Computed values

r²SCAN on a learned potential's paths run on γ′-AlCu₃, Cuᵢ diffusion, path: the easiest finished: migration barrier = 0.06 eV
RPA+ on r²SCAN's orbitals run on α-quartz GeO₂, Niᵢ diffusion, q=+1, unpaired electrons: 1 (remark: this method missed its lab check) finished: migration energy Em parallel to [0 0 1] = 0.23 eV
r2SCAN run on bcc Nb, migration of the Zn_Nb–V_Nb pair finished: 3D migration barrier = 0.77 eV, energy of the highest saddle point for an impurity jump = 0.77 eV, Qd = 3.25 eV, E_f^vac = 2.82 eV, vacancy–solute binding energy (positive values indicate attraction) = 0.35 eV
r2SCAN run on hexagonal La₂O₃, migration of the In_La–V_La pair, q=-3 finished: migration energy barrier Em parallel to the (0 0 1) plane = 1.50 eV, energy of the highest saddle point for an impurity jump = 1.35 eV, upper bound on the 3D migration barrier = 1.87 eV
RPA+ on r²SCAN's orbitals run on 3C-SiC, migration of the Sb_Si–V_Si pair, q=0, unpaired electrons: 1 (remark: The program warned of lost_moment; this method missed its lab check) finished: 3D migration barrier = 5.12 eV
HSE06 on a learned potential's paths run on ordered BaHf₀.₂₅Ti₀.₇₅O₃ (I4mm, No. 107), oxygen vacancy (V_O) diffusion, ion charge: -2, path: the easiest finished: migration barrier = 0.53 eV
r²SCAN+U on a learned potential's paths run on Ba2Ti6O13 (C2/m), Ba migration by the interstitial mechanism, charge: 2, path: the easiest finished: migration barrier = 2.69 eV
RPA+ on HSE06's orbitals run on zinc-blende CdTe, Mnᵢ diffusion, q=+2, unpaired electrons: 5 (remark: The lowest form's or the saddle's largest moves, in the smaller cell and then in HSE06, add up to over 0.8 Å, so HSE06's value is less sure; this method missed its lab check) finished: 3D migration barrier = 0.56 eV
CCSD(T) embedded in RPA+ run on HfZrO4, Fe migration by the interstitial mechanism, ordered ferroelectric, charge 0, unpaired electrons: 2 (remark: The program warned of embedding_open_shell_cut; this method missed its lab check) finished: migration energy Em parallel to [1 0 0] = 1.69 eV
r2SCAN run on ZrO2, Cu migration by the interstitial mechanism, monoclinic, charge +2, unpaired electrons: 1 (remark: this method missed its lab check) finished: 3D migration barrier = 2.97 eV
RPA+ on HSE06's orbitals run on AlN, Br migration by the interstitial mechanism, wurtzite, charge -1 (remark: r2SCAN's barrier changed by +0.30 eV from the smaller supercell to the larger, so it may not be converged in the cell's size; r2SCAN's value in the smaller cell, where this and the later corrections are taken, differs from the larger cell's by 0.31 eV; this method missed its lab check) finished: energy barrier for diffusion within the (0 0 1) plane = 1.37 eV
HSE06 run on ZrSiO4 (I41/amd), Pt migration by the interstitial mechanism, zircon-type, charge +2 finished: E_mig along [0 0 1] = 1.13 eV